Relaxed structures from a DFT study of interstitial B at the Σ5 (210)[001] symmetric tilt grain boundary in CsCl-type NiAl; one B atom per 0.37 nm² of boundary, pulled along its normal at 0 K with the lateral lattice held, 88-site bicrystal 5.7 Å across at its narrowest with boundaries 14 Å apart

They can include metastable forms, forms that only their symmetry keeps from distorting, and reference structures, such as a clean host or a free molecule. Many lattices were held, and may come from another functional. Learned potentials proposed many of the starting structures, and made any amorphous part.

A periodic cell (44 Al, 2 B and 44 Ni atoms), relaxed in PBEsol with the lattice held, which leaves a tensile stress of 10.3 GPa along z:
90
Lattice="5.7258 0 0 2.8629 6.4016 0 0 0 30.5702" pbc="T T T"
Al 3.635 3.985 0.932
Al 6.379 3.984 0.935
Ni 7.87 5.781 1.642
Ni 5.007 5.821 1.776
Al 0.721 1.36 2.051
Al 3.567 1.358 2.054
Ni 2.144 3.261 2.87
Ni 5.006 3.264 2.875
Al 3.566 5.224 3.618
Al 6.448 5.224 3.617
Ni 5.007 0.805 4.102
Ni 2.142 0.795 4.171
Al 3.579 2.695 4.896
Al 6.433 2.695 4.896
Ni 2.142 4.623 5.586
Ni 5.007 4.629 5.597
Al 0.705 0.187 6.207
Al 3.579 0.187 6.208
Ni 2.141 2.107 6.897
Ni 5.005 2.122 6.921
Al 3.571 4.064 7.588
Al 6.438 4.065 7.593
Ni 5.003 6.012 8.246
Ni 7.868 6.016 8.245
Al 0.711 1.552 8.915
Al 3.57 1.551 8.911
Ni 2.146 3.492 9.604
Ni 4.998 3.492 9.603
Al 3.57 5.432 10.266
Al 6.436 5.433 10.268
Ni 2.147 0.983 10.91
Ni 4.995 0.984 10.908
Al 3.57 2.92 11.647
Al 6.434 2.92 11.617
Ni 5.009 4.854 12.292
Ni 7.857 4.854 12.301
Al 0.707 0.376 12.869
Al 3.569 0.441 12.949
Ni 2.076 2.373 13.719
Ni 5.063 2.373 13.718
Al 3.571 4.324 14.34
Al 6.432 4.358 14.347
B 0.706 1.34 14.908
Ni 5.028 6.324 14.943
Ni 7.838 6.32 14.938
Al 2.195 2.417 16.22
Al 4.939 2.418 16.218
Ni 0.702 0.622 16.927
Ni 3.568 0.582 17.061
Al 5.006 5.044 17.34
Al 7.853 5.042 17.335
Ni 3.567 3.138 18.16
Ni 6.43 3.142 18.156
Al 2.126 1.177 18.902
Al 5.008 1.179 18.903
Ni 3.566 5.597 19.386
Ni 6.432 5.607 19.455
Al 2.14 3.707 20.181
Al 4.994 3.707 20.181
Ni 3.567 1.773 20.882
Ni 6.432 1.779 20.871
Al 4.994 6.214 21.493
Al 7.869 6.214 21.492
Ni 3.569 4.28 22.207
Ni 6.432 4.295 22.183
Al 2.136 2.337 22.878
Al 5.003 2.338 22.873
Ni 0.705 0.387 23.529
Ni 3.571 0.39 23.532
Al 7.862 4.85 24.201
Al 5.003 4.852 24.196
Ni 3.575 2.911 24.889
Ni 6.427 2.91 24.89
Al 2.138 0.97 25.553
Al 5.003 0.971 25.551
Ni 3.578 5.419 26.194
Ni 6.426 5.42 26.195
Al 2.139 3.484 26.902
Al 5.003 3.483 26.932
Ni 3.564 1.549 27.578
Ni 0.716 1.55 27.585
Al 5.003 5.962 28.235
Al 7.866 6.028 28.154
Ni 3.509 4.031 29.003
Ni 6.497 4.03 29.004
Al 2.141 2.046 29.632
Al 5.002 2.079 29.625
Ni 0.735 0.082 30.225
Ni 3.545 0.081 30.228
B 7.867 5.064 30.193

A periodic cell (44 Al, 2 B and 44 Ni atoms), relaxed in PBEsol with the lattice held, which leaves a tensile stress of 14.9 GPa along z:
90
Lattice="5.7258 0 0 2.8629 6.4016 0 0 0 31.4354" pbc="T T T"
Al 3.628 3.877 0.959
Al 6.381 3.879 0.96
Ni 7.87 5.678 1.676
Ni 5.002 5.712 1.838
Al 0.717 1.254 2.141
Al 3.566 1.251 2.146
Ni 2.142 3.166 2.947
Ni 5.003 3.168 2.949
Al 3.563 5.141 3.716
Al 6.446 5.141 3.714
Ni 5.005 0.727 4.229
Ni 2.14 0.714 4.295
Al 3.577 2.636 5.037
Al 6.431 2.636 5.037
Ni 2.139 4.583 5.736
Ni 5.005 4.585 5.752
Al 0.703 0.155 6.385
Al 3.577 0.155 6.386
Ni 2.14 2.092 7.101
Ni 5.003 2.109 7.133
Al 3.567 4.061 7.798
Al 6.437 4.061 7.803
Ni 5.001 6.018 8.482
Ni 7.866 6.023 8.48
Al 0.711 1.567 9.168
Al 3.567 1.565 9.163
Ni 2.144 3.515 9.873
Ni 4.996 3.512 9.863
Al 3.569 5.467 10.544
Al 6.433 5.466 10.545
Ni 2.144 1.025 11.213
Ni 4.995 1.025 11.209
Al 6.431 2.976 11.944
Al 3.57 2.975 11.97
Ni 5.003 4.931 12.604
Ni 7.861 4.928 12.611
Al 0.705 0.464 13.242
Al 3.569 0.524 13.315
Ni 2.072 2.467 14.123
Ni 5.065 2.466 14.127
Al 3.569 4.425 14.706
Al 6.431 4.464 14.694
B 0.706 1.435 15.324
Ni 2.169 0.028 15.37
Ni 4.97 0.025 15.365
Al 2.191 2.516 16.678
Al 4.944 2.517 16.678
Ni 0.704 0.716 17.393
Ni 3.569 0.682 17.556
Al 5.007 5.143 17.866
Al 7.855 5.141 17.86
Ni 3.568 3.226 18.667
Ni 6.431 3.228 18.666
Al 2.127 1.252 19.432
Al 5.009 1.254 19.433
Ni 3.566 5.668 19.948
Ni 6.432 5.681 20.014
Al 2.141 3.758 20.755
Al 4.995 3.759 20.755
Ni 3.567 1.81 21.469
Ni 6.433 1.811 21.452
Al 4.995 6.239 22.105
Al 7.868 6.24 22.104
Ni 3.568 4.285 22.849
Ni 6.432 4.302 22.818
Al 2.135 2.333 23.52
Al 5.005 2.334 23.515
Ni 0.706 0.371 24.199
Ni 3.571 0.377 24.2
Al 5.005 4.829 24.88
Al 7.861 4.827 24.885
Ni 3.575 2.882 25.582
Ni 6.428 2.879 25.589
Al 2.139 0.928 26.264
Al 5.003 0.928 26.262
Ni 3.577 5.37 26.925
Ni 6.428 5.369 26.931
Al 2.141 3.419 27.661
Al 5.002 3.42 27.687
Ni 0.712 1.466 28.33
Ni 3.569 1.464 28.321
Al 5.003 5.871 29.033
Al 7.867 5.93 28.959
Ni 3.507 3.928 29.844
Ni 6.5 3.929 29.84
Al 2.141 1.931 30.412
Al 5.003 1.97 30.423
B 7.867 4.959 31.042
Ni 3.602 6.37 31.082
Ni 6.403 6.367 31.088

A periodic cell (44 Al, 2 B and 44 Ni atoms), relaxed in PBEsol with the lattice held, which leaves a tensile stress of 18.6 GPa along z:
90
Lattice="5.7258 0 0 2.8629 6.4016 0 0 0 32.3006" pbc="T T T"
Al 3.629 3.811 0.991
Al 6.388 3.811 0.991
Ni 7.872 5.617 1.704
Ni 5.008 5.648 1.902
Al 0.718 1.184 2.265
Al 3.573 1.184 2.269
Ni 2.145 3.116 3.027
Ni 5.008 3.112 3.026
Al 3.566 5.096 3.813
Al 6.449 5.096 3.814
Ni 2.144 0.667 4.436
Ni 5.009 0.684 4.395
Al 3.579 2.614 5.179
Al 6.436 2.613 5.179
Ni 2.143 4.576 5.881
Ni 5.008 4.572 5.913
Al 0.709 0.152 6.572
Al 3.578 0.152 6.573
Ni 2.142 2.107 7.298
Ni 5.007 2.12 7.334
Al 3.569 4.081 8.009
Al 6.441 4.082 8.014
Ni 5.004 6.044 8.717
Ni 7.869 6.052 8.717
Al 3.568 1.604 9.409
Al 6.441 1.606 9.414
Ni 2.144 3.561 10.14
Ni 5.001 3.554 10.121
Al 3.574 5.522 10.818
Al 6.433 5.522 10.821
Ni 2.144 1.092 11.509
Ni 4.998 1.091 11.503
Al 3.572 3.048 12.287
Al 6.432 3.05 12.268
Ni 5.002 5.022 12.915
Ni 7.865 5.018 12.908
Al 0.706 0.562 13.603
Al 3.571 0.617 13.673
Ni 2.072 2.558 14.528
Ni 5.068 2.558 14.532
Al 6.434 4.567 15.034
Al 3.569 4.526 15.066
B 0.707 1.529 15.733
Ni 2.171 0.128 15.771
Ni 4.968 0.129 15.772
Al 2.19 2.585 17.14
Al 4.949 2.585 17.141
Ni 0.707 0.778 17.853
Ni 3.569 0.747 18.051
Al 5.005 5.212 18.419
Al 7.86 5.211 18.414
Ni 3.569 3.283 19.176
Ni 6.433 3.279 19.176
Al 2.128 1.299 19.963
Al 5.011 1.3 19.963
Ni 3.569 5.712 20.548
Ni 6.434 5.729 20.586
Al 2.141 3.782 21.328
Al 4.999 3.781 21.328
Ni 6.435 1.819 22.031
Ni 3.569 1.824 22.062
Al 5 6.243 22.723
Al 7.869 6.244 22.721
Ni 6.436 4.288 23.447
Ni 3.571 4.275 23.482
Al 2.137 2.313 24.163
Al 5.009 2.314 24.158
Ni 0.708 0.343 24.866
Ni 3.575 0.35 24.867
Al 5.009 4.791 25.559
Al 7.863 4.789 25.564
Ni 3.578 2.841 26.273
Ni 6.433 2.833 26.288
Al 2.145 0.873 26.971
Al 5.005 0.873 26.968
Ni 3.58 5.303 27.654
Ni 6.433 5.302 27.66
Al 2.145 3.345 28.418
Al 5.006 3.346 28.437
Ni 0.713 1.375 29.06
Ni 3.576 1.373 29.064
Al 5.007 5.777 29.822
Al 7.872 5.833 29.753
Ni 3.51 3.836 30.682
Ni 6.506 3.837 30.679
Al 2.144 1.828 31.185
Al 5.008 1.869 31.217
B 7.87 4.865 31.883
Ni 3.609 6.266 31.921
Ni 6.406 6.266 31.922

A periodic cell (44 Al, 2 B and 44 Ni atoms), relaxed in PBEsol with the lattice held, which leaves a tensile stress of 20.3 GPa along z:
90
Lattice="5.7258 0 0 2.8629 6.4016 0 0 0 33.1658" pbc="T T T"
Al 3.623 3.844 1.053
Al 6.395 3.843 1.052
Ni 7.871 5.679 1.72
Ni 5.01 5.707 1.966
Al 0.706 1.216 2.502
Al 3.586 1.215 2.504
Ni 2.146 3.174 3.129
Ni 5.009 3.168 3.1
Al 3.563 5.154 3.925
Al 6.454 5.153 3.926
Ni 2.146 0.702 4.647
Ni 5.008 0.736 4.701
Al 3.574 2.7 5.329
Al 6.442 2.7 5.329
Ni 2.144 4.67 6.056
Ni 5.007 4.662 6.102
Al 0.716 0.246 6.799
Al 3.572 0.246 6.8
Ni 2.142 2.232 7.489
Ni 5.007 2.229 7.486
Al 3.572 4.191 8.236
Al 6.439 4.191 8.241
Ni 5.004 6.163 8.955
Ni 7.869 6.167 8.954
Al 3.571 1.736 9.639
Al 6.437 1.738 9.643
Ni 2.142 3.691 10.412
Ni 5.001 3.686 10.402
Al 3.572 5.667 11.073
Al 6.433 5.669 11.079
Ni 2.141 1.251 11.774
Ni 5 1.253 11.776
Al 3.571 3.203 12.587
Al 6.433 3.205 12.577
Ni 4.998 5.191 13.176
Ni 7.867 5.188 13.163
Al 0.705 0.731 13.918
Al 3.569 0.779 13.978
Ni 2.08 2.709 14.923
Ni 5.055 2.708 14.92
Al 6.432 4.722 15.328
Al 3.566 4.694 15.384
Ni 2.171 0.286 16.078
Ni 4.962 0.289 16.082
B 6.43 1.677 16.09
Al 2.181 2.548 17.634
Al 4.954 2.547 17.636
Ni 0.705 0.711 18.302
Ni 3.567 0.685 18.55
Al 4.991 5.177 19.087
Al 7.871 5.176 19.086
Ni 3.568 3.224 19.684
Ni 6.431 3.218 19.711
Al 2.123 1.239 20.509
Al 5.013 1.238 20.509
Ni 6.431 5.689 21.231
Ni 3.569 5.655 21.284
Al 2.135 3.692 21.912
Al 5.003 3.692 21.912
Ni 6.433 1.723 22.64
Ni 3.569 1.73 22.686
Al 5.004 6.146 23.384
Al 7.861 6.147 23.383
Ni 3.569 4.164 24.07
Ni 6.434 4.161 24.07
Al 2.137 2.201 24.824
Al 5.005 2.202 24.819
Ni 0.708 0.225 25.537
Ni 3.573 0.23 25.538
Al 2.139 4.655 26.226
Al 5.006 4.656 26.222
Ni 3.575 2.706 26.986
Ni 6.434 2.701 26.996
Al 2.144 0.724 27.663
Al 5.004 0.724 27.657
Ni 3.577 5.14 28.359
Ni 6.435 5.141 28.359
Al 2.144 3.187 29.161
Al 5.006 3.189 29.17
Ni 0.71 1.203 29.746
Ni 3.578 1.201 29.76
Al 7.871 5.66 30.502
Al 5.008 5.613 30.563
Ni 3.52 3.683 31.503
Ni 6.497 3.683 31.508
Al 2.144 1.669 31.913
Al 5.01 1.697 31.968
B 2.146 4.715 32.674
Ni 3.615 6.102 32.667
Ni 6.406 6.106 32.662

A periodic cell (44 Al, 2 B and 44 Ni atoms), relaxed in RPBE with the lattice held, which leaves a compressive stress of 1.5 GPa along z:
90
Lattice="5.8323 0 0 2.9162 6.5207 0 0 0 29.3764" pbc="T T T"
Al 3.716 4.298 0.892
Al 6.487 4.297 0.893
Ni 8.017 6.113 1.602
Ni 5.102 6.173 1.684
Al 0.732 1.619 1.94
Al 3.638 1.62 1.938
Ni 2.185 3.536 2.753
Ni 5.101 3.541 2.77
Al 3.638 5.506 3.481
Al 6.564 5.505 3.482
Ni 2.184 0.988 4.02
Ni 5.101 0.989 3.965
Al 3.642 2.881 4.692
Al 6.559 2.882 4.692
Ni 2.184 4.806 5.377
Ni 5.102 4.81 5.38
Al 0.722 0.265 5.973
Al 3.646 0.265 5.973
Ni 2.184 2.193 6.609
Ni 5.1 2.197 6.61
Al 3.643 4.152 7.302
Al 6.557 4.152 7.306
Ni 5.1 6.114 7.924
Ni 8.016 6.114 7.921
Al 0.725 1.554 8.565
Al 3.642 1.554 8.563
Ni 2.188 3.509 9.24
Ni 5.094 3.512 9.249
Al 3.64 5.456 9.879
Al 6.558 5.463 9.887
Ni 2.192 0.919 10.501
Ni 5.09 0.922 10.502
Al 3.639 2.857 11.2
Al 6.558 2.857 11.165
Ni 2.165 4.776 11.872
Ni 5.116 4.777 11.87
Al 0.724 0.186 12.349
Al 3.64 0.264 12.45
Ni 2.12 2.19 13.144
Ni 5.159 2.189 13.143
Al 3.641 4.152 13.85
Al 6.556 4.19 13.898
B 0.724 1.15 14.338
Ni 5.092 6.173 14.328
Ni 8.021 6.172 14.33
Al 2.254 2.216 15.581
Al 5.024 2.216 15.58
Ni 0.723 0.401 16.29
Ni 3.638 0.341 16.372
Al 5.102 4.894 16.627
Al 8.008 4.894 16.628
Ni 6.555 2.978 17.441
Ni 3.639 2.973 17.458
Al 2.177 1.008 18.17
Al 5.102 1.008 18.169
Ni 3.639 5.525 18.653
Ni 6.556 5.526 18.708
Al 2.181 3.632 19.381
Al 5.099 3.633 19.38
Ni 3.639 1.704 20.068
Ni 6.557 1.708 20.066
Al 5.095 6.249 20.661
Al 8.018 6.249 20.661
Ni 3.641 4.317 21.298
Ni 6.557 4.321 21.297
Al 2.184 2.362 21.995
Al 5.098 2.362 21.99
Ni 0.725 0.4 22.609
Ni 3.641 0.4 22.612
Al 5.098 4.96 23.251
Al 8.016 4.96 23.254
Ni 3.646 3.002 23.938
Ni 6.552 3.005 23.929
Al 2.182 1.05 24.576
Al 5.101 1.058 24.567
Ni 3.651 5.592 25.191
Ni 6.548 5.594 25.19
Al 2.182 3.657 25.853
Al 5.101 3.656 25.889
Ni 3.624 1.737 26.558
Ni 6.575 1.737 26.56
Al 8.016 6.328 27.038
Al 5.1 6.25 27.139
Ni 3.581 4.324 27.831
Ni 6.62 4.324 27.833
Al 5.099 2.362 28.538
Al 2.184 2.323 28.586
Ni 0.719 0.341 29.018
Ni 3.648 0.341 29.017
B 8.016 5.364 29.027

A periodic cell (44 Al, 2 B and 44 Ni atoms), relaxed in RPBE with the lattice held, which leaves a tensile stress of 4.4 GPa along z:
90
Lattice="5.8323 0 0 2.9162 6.5207 0 0 0 30.2577" pbc="T T T"
Al 3.706 4.185 0.922
Al 6.495 4.182 0.924
Ni 8.016 6.008 1.638
Ni 5.102 6.056 1.753
Al 0.734 1.509 2.013
Al 3.635 1.509 2.013
Ni 2.184 3.432 2.842
Ni 5.1 3.438 2.848
Al 3.633 5.417 3.586
Al 6.568 5.418 3.587
Ni 2.183 0.902 4.14
Ni 5.101 0.91 4.071
Al 3.645 2.816 4.842
Al 6.555 2.816 4.842
Ni 2.183 4.756 5.538
Ni 5.101 4.765 5.543
Al 0.72 0.226 6.148
Al 3.647 0.226 6.149
Ni 2.183 2.165 6.816
Ni 5.099 2.175 6.828
Al 3.641 4.141 7.519
Al 6.557 4.142 7.523
Ni 5.098 6.115 8.162
Ni 8.017 6.116 8.159
Al 0.725 1.565 8.824
Al 3.64 1.563 8.821
Ni 2.188 3.53 9.515
Ni 5.094 3.533 9.522
Al 3.639 5.493 10.172
Al 6.558 5.496 10.175
Ni 2.189 0.957 10.809
Ni 5.091 0.959 10.81
Al 3.639 2.909 11.535
Al 6.557 2.909 11.502
Ni 2.172 4.854 12.204
Ni 5.108 4.854 12.198
Al 0.723 0.279 12.733
Al 3.64 0.346 12.816
Ni 2.118 2.295 13.565
Ni 5.161 2.294 13.563
Al 3.64 4.263 14.23
Al 6.555 4.304 14.255
B 0.722 1.246 14.767
Ni 5.104 6.29 14.769
Ni 8.006 6.289 14.769
Al 2.242 2.33 16.053
Al 5.03 2.329 16.051
Ni 0.72 0.505 16.768
Ni 3.636 0.458 16.883
Al 5.102 5.005 17.142
Al 8.002 5.004 17.141
Ni 3.637 3.076 17.977
Ni 6.552 3.082 17.971
Al 2.169 1.096 18.716
Al 5.103 1.096 18.716
Ni 3.636 5.603 19.201
Ni 6.553 5.611 19.27
Al 2.181 3.697 19.971
Al 5.092 3.697 19.971
Ni 3.636 1.749 20.672
Ni 6.554 1.757 20.668
Al 5.089 6.287 21.278
Al 8.017 6.287 21.278
Ni 6.553 4.349 21.945
Ni 3.637 4.339 21.956
Al 5.095 2.372 22.647
Al 2.179 2.372 22.652
Ni 0.721 0.398 23.288
Ni 3.638 0.398 23.292
Al 5.096 4.95 23.95
Al 8.012 4.949 23.953
Ni 6.549 2.983 24.643
Ni 3.643 2.98 24.651
Al 2.178 1.017 25.305
Al 5.098 1.021 25.301
Ni 3.645 5.554 25.939
Ni 6.548 5.556 25.937
Al 2.179 3.604 26.631
Al 5.098 3.604 26.664
Ni 3.629 1.659 27.327
Ni 6.565 1.659 27.334
Al 5.098 6.167 27.945
Al 8.013 6.233 27.862
Ni 3.576 4.22 28.692
Ni 6.619 4.219 28.694
Al 2.181 2.209 29.385
Al 5.096 2.25 29.359
Ni 0.73 0.224 29.897
Ni 3.632 0.224 29.897
B 8.014 5.267 29.896

A periodic cell (44 Al, 2 B and 44 Ni atoms), relaxed in RPBE with the lattice held, which leaves a tensile stress of 8.9 GPa along z:
90
Lattice="5.8323 0 0 2.9162 6.5207 0 0 0 31.139" pbc="T T T"
Al 3.702 4.052 0.949
Al 6.503 4.052 0.951
Ni 8.02 5.883 1.676
Ni 5.102 5.922 1.819
Al 0.738 1.381 2.09
Al 3.636 1.379 2.095
Ni 2.187 3.312 2.92
Ni 5.102 3.317 2.922
Al 3.635 5.314 3.689
Al 6.571 5.315 3.688
Ni 5.105 0.815 4.183
Ni 2.185 0.805 4.26
Al 3.65 2.742 4.989
Al 6.556 2.742 4.989
Ni 2.185 4.705 5.693
Ni 5.104 4.711 5.704
Al 0.722 0.186 6.325
Al 3.651 0.186 6.326
Ni 2.186 2.142 7.027
Ni 5.102 2.157 7.052
Al 3.642 4.135 7.732
Al 6.562 4.136 7.737
Ni 5.101 6.12 8.402
Ni 8.019 6.124 8.399
Al 0.729 1.578 9.083
Al 3.641 1.576 9.079
Ni 2.191 3.553 9.785
Ni 5.096 3.554 9.786
Al 3.641 5.53 10.457
Al 6.56 5.531 10.459
Ni 2.19 0.997 11.115
Ni 5.095 0.999 11.115
Al 6.559 2.97 11.835
Al 3.641 2.968 11.867
Ni 5.104 4.94 12.514
Ni 8.012 4.941 12.525
Al 0.726 0.383 13.117
Al 3.641 0.442 13.187
Ni 2.117 2.413 13.984
Ni 5.167 2.413 13.982
Al 3.643 4.39 14.604
Al 6.557 4.436 14.606
B 0.724 1.362 15.193
Ni 5.115 6.424 15.211
Ni 8.002 6.421 15.207
Al 2.237 2.461 16.52
Al 5.038 2.461 16.518
Ni 0.72 0.63 17.245
Ni 3.639 0.592 17.388
Al 5.105 5.134 17.663
Al 8.003 5.132 17.66
Ni 3.639 3.196 18.491
Ni 6.554 3.202 18.489
Al 2.169 1.198 19.257
Al 5.106 1.199 19.259
Ni 3.637 5.698 19.753
Ni 6.555 5.709 19.829
Al 2.184 3.771 20.558
Al 5.091 3.771 20.558
Ni 3.637 1.801 21.274
Ni 6.556 1.808 21.263
Al 5.09 6.325 21.896
Al 8.02 6.326 21.895
Ni 3.638 4.354 22.621
Ni 6.555 4.37 22.596
Al 2.179 2.377 23.307
Al 5.099 2.377 23.302
Ni 0.722 0.388 23.969
Ni 3.64 0.392 23.971
Al 5.1 4.936 24.648
Al 8.011 4.935 24.652
Ni 3.645 2.959 25.355
Ni 6.55 2.96 25.356
Al 2.181 0.982 26.028
Al 5.099 0.982 26.026
Ni 3.646 5.513 26.683
Ni 6.551 5.514 26.686
Al 2.182 3.542 27.405
Al 5.099 3.544 27.436
Ni 0.729 1.572 28.092
Ni 3.637 1.57 28.084
Al 8.016 6.129 28.686
Al 5.1 6.07 28.757
Ni 3.575 4.1 29.553
Ni 6.625 4.099 29.553
Al 2.184 2.077 30.175
Al 5.098 2.122 30.173
Ni 0.74 0.091 30.778
Ni 3.627 0.089 30.78
B 8.017 5.15 30.763

A periodic cell (44 Al, 2 B and 44 Ni atoms), relaxed in RPBE with the lattice held, which leaves a tensile stress of 12.8 GPa along z:
90
Lattice="5.8323 0 0 2.9162 6.5207 0 0 0 32.0203" pbc="T T T"
Al 3.697 3.949 0.976
Al 6.506 3.95 0.977
Ni 8.019 5.786 1.71
Ni 5.1 5.82 1.883
Al 0.735 1.279 2.187
Al 3.635 1.277 2.193
Ni 2.185 3.225 2.997
Ni 5.101 3.227 2.996
Al 3.632 5.238 3.788
Al 6.57 5.239 3.787
Ni 5.103 0.743 4.32
Ni 2.184 0.73 4.391
Al 3.647 2.691 5.132
Al 6.554 2.691 5.132
Ni 2.183 4.675 5.844
Ni 5.102 4.676 5.863
Al 0.72 0.164 6.508
Al 3.648 0.164 6.51
Ni 2.183 2.138 7.232
Ni 5.1 2.156 7.265
Al 3.637 4.142 7.946
Al 6.561 4.143 7.951
Ni 5.098 6.137 8.641
Ni 8.016 6.142 8.638
Al 0.728 1.604 9.339
Al 3.637 1.602 9.334
Ni 5.094 3.584 10.05
Ni 2.186 3.587 10.058
Al 3.639 5.577 10.738
Al 6.556 5.577 10.741
Ni 2.185 1.054 11.424
Ni 5.093 1.054 11.419
Al 3.639 3.036 12.196
Al 6.554 3.04 12.169
Ni 5.096 5.031 12.829
Ni 8.013 5.03 12.835
Al 0.722 0.484 13.496
Al 3.639 0.538 13.558
Ni 2.111 2.517 14.398
Ni 5.167 2.518 14.401
Al 3.639 4.503 14.974
Al 6.554 4.554 14.954
Ni 2.198 0.019 15.641
Ni 5.081 0.016 15.636
B 0.722 1.469 15.617
Al 2.233 2.566 16.987
Al 5.041 2.567 16.986
Ni 0.72 0.73 17.721
Ni 3.638 0.697 17.894
Al 5.104 5.239 18.202
Al 8.003 5.237 18.197
Ni 3.638 3.289 19.007
Ni 6.553 3.291 19.007
Al 2.168 1.277 19.797
Al 5.106 1.278 19.799
Ni 3.636 5.773 20.328
Ni 6.555 5.786 20.401
Al 2.185 3.825 21.142
Al 5.091 3.825 21.142
Ni 3.637 1.84 21.874
Ni 6.556 1.842 21.853
Al 5.091 6.352 22.519
Al 8.019 6.352 22.518
Ni 6.556 4.379 23.24
Ni 3.639 4.361 23.278
Al 2.177 2.373 23.961
Al 5.102 2.374 23.955
Ni 0.722 0.373 24.65
Ni 3.641 0.38 24.652
Al 5.102 4.914 25.344
Al 8.01 4.911 25.349
Ni 3.645 2.931 26.057
Ni 6.552 2.927 26.069
Al 5.098 0.938 26.749
Al 2.183 0.938 26.751
Ni 3.645 5.462 27.429
Ni 6.553 5.46 27.435
Al 2.184 3.475 28.179
Al 5.098 3.479 28.206
Ni 0.725 1.484 28.846
Ni 3.642 1.484 28.842
Al 8.016 6.031 29.505
Al 5.099 5.977 29.568
Ni 3.572 3.996 30.411
Ni 6.627 3.998 30.408
Al 2.183 1.961 30.965
Al 5.099 2.012 30.985
B 8.016 5.046 31.627
Ni 3.658 6.499 31.645
Ni 6.541 6.496 31.65

A periodic cell (44 Al, 2 B and 44 Ni atoms), relaxed in RPBE with the lattice held, which leaves a tensile stress of 15.8 GPa along z:
90
Lattice="5.8323 0 0 2.9162 6.5207 0 0 0 32.9016" pbc="T T T"
Al 3.691 3.893 1.009
Al 6.506 3.895 1.008
Ni 8.016 5.741 1.739
Ni 5.098 5.771 1.949
Al 0.728 1.221 2.329
Al 3.637 1.22 2.334
Ni 2.182 3.188 3.078
Ni 5.098 3.183 3.071
Al 3.629 5.204 3.889
Al 6.568 5.204 3.888
Ni 2.182 0.69 4.545
Ni 5.099 0.709 4.502
Al 3.643 2.679 5.277
Al 6.553 2.679 5.277
Ni 2.18 4.677 5.994
Ni 5.099 4.672 6.029
Al 0.719 0.17 6.701
Al 3.643 0.171 6.703
Ni 2.18 2.164 7.431
Ni 5.097 2.179 7.469
Al 3.632 4.172 8.161
Al 6.559 4.173 8.166
Ni 5.094 6.173 8.878
Ni 8.013 6.182 8.877
Al 3.632 1.651 9.584
Al 6.558 1.653 9.588
Ni 2.182 3.643 10.331
Ni 5.092 3.636 10.31
Al 3.638 5.643 11.013
Al 6.551 5.643 11.017
Ni 2.181 1.134 11.729
Ni 5.09 1.131 11.718
Al 3.638 3.122 12.517
Al 6.55 3.125 12.498
Ni 5.09 5.134 13.137
Ni 8.012 5.131 13.133
Al 0.718 0.592 13.86
Al 3.636 0.643 13.916
Ni 2.106 2.62 14.811
Ni 5.163 2.621 14.817
Al 3.634 4.615 15.334
Al 6.552 4.668 15.292
Ni 2.195 0.129 16.035
Ni 5.076 0.128 16.034
B 0.719 1.57 16.031
Al 2.228 2.626 17.459
Al 5.043 2.627 17.46
Ni 0.719 0.779 18.19
Ni 3.635 0.75 18.4
Al 5.097 5.301 18.786
Al 8.006 5.299 18.779
Ni 3.635 3.337 19.523
Ni 6.552 3.333 19.528
Al 2.166 1.316 20.34
Al 5.105 1.316 20.339
Ni 3.634 5.811 20.954
Ni 6.552 5.83 20.996
Al 2.181 3.841 21.727
Al 5.091 3.841 21.727
Ni 6.553 1.843 22.445
Ni 3.635 1.848 22.479
Al 5.091 6.349 23.154
Al 8.015 6.349 23.152
Ni 3.637 4.341 23.919
Ni 6.553 4.356 23.88
Al 2.175 2.346 24.616
Al 5.101 2.347 24.612
Ni 0.72 0.338 25.328
Ni 3.639 0.345 25.33
Al 5.101 4.868 26.035
Al 8.008 4.866 26.038
Ni 3.642 2.883 26.762
Ni 6.552 2.876 26.779
Al 2.182 0.875 27.468
Al 5.096 0.876 27.464
Ni 3.642 5.387 28.17
Ni 6.553 5.385 28.176
Al 2.184 3.394 28.949
Al 5.097 3.397 28.967
Ni 0.72 1.388 29.584
Ni 3.644 1.385 29.587
Al 8.016 5.927 30.311
Al 5.098 5.876 30.366
Ni 3.57 3.898 31.268
Ni 6.627 3.899 31.263
Al 2.182 1.852 31.742
Al 5.099 1.904 31.785
B 8.014 4.949 32.482
Ni 3.659 6.391 32.484
Ni 6.538 6.391 32.485
